According to MS-PBEl, the (100) surface of RbSr₂TaO₅ in Immm, orthorhombic (8.0 Å thick layer) has an electron affinity of 0.84 eV.
At the HSE06 level, a neutral O monovacancy (site 3 of 3) in KH₃Cu₂P₂O₈F₂ in C2/m, monoclinic (calculated in a cell of 36 atoms) shows a computed gap between filled and empty levels of 2.877 eV, a net spin moment of the cell of 4 μB and a largest spin moment on one atom of 0.816 μB.
According to OFR2, Ti₂W in P3̄m1, trigonal has a density of states within about 0.4 eV of the Fermi level of 1.385 states/eV per atom.
According to r2SCAN+D3(BJ), a neutral Cu monovacancy in Cu₂TeBr₆ in R3̄, rhombohedral (36 atoms per supercell, pure elements as reference) has a defect formation energy of 0.32 eV.
According to HSE06, the (100) surface of AgSbS in Pnma, orthorhombic (18.5 Å thick layer) has a mean distance to the nearest neighbour of 2.456 Å, a distance between the film's outermost nuclei of 16.79 Å and a shortest distance between two atoms of 2.407 Å.
At the r2SCAN level, the (110) surface of RuIr in I4₁/amd, tetragonal (8.1 Å thick layer) shows a mean distance to the nearest neighbour of 2.580 Å, a distance between the film's outermost nuclei of 6.501 Å and a shortest distance between two atoms of 2.548 Å.
At the LDA level, the (110) surface of Ir4Co in I4/m (4.2 Å film) (remark: doubtful: it includes the strain energy of another functional's geometry) shows a surface energy of 4.30 J/m2.
At the PBEsol level, an Al dopant on a Ga site in RhPtGa₄ in P4/mmm, tetragonal (1 of 16 replaced) shows a lattice constant a of 4.135 Å, a lattice constant c of 5.927 Å, a mean distance from the doped site to its 10 nearest neighbours of 2.770 Å and a change in volume per atom of -0.066 %.
At the HSE06 level, a F dopant on an O site (site 1 of 2) in CdBi₂PbO₆ in R3, rhombohedral (1 of 24 replaced) (remark: doubtful: the cells may differ in a second way, such as a distortion that only some of them made, so their differences needn't come from the stated change) shows a substitution energy of -1.44 eV.
According to PBEsol, the (110) surface of RhNiCuZn in F-43m (6.1 Å film) has a surface energy of 1.97 J/m2.
At the PET-OMat-S (machine-learned potential) level, Ca₃Mg₂Ag in P4/mmm, tetragonal shows a shear modulus (Hill average) of 12.35 GPa, a Young's modulus (Hill average) of 32.06 GPa, an elastic constant C11 of 38.29 GPa, an elastic constant C12 of 20.39 GPa, an elastic constant C13 of 23.01 GPa and an elastic constant C33 of 29.76 GPa.
According to optB88-vdW, the (110) surface of Hf₂Au₃Cu in P4mm, tetragonal (7.4 Å thick layer) has a density of states within about 0.2 eV of the Fermi level of 0.519 states/eV per atom.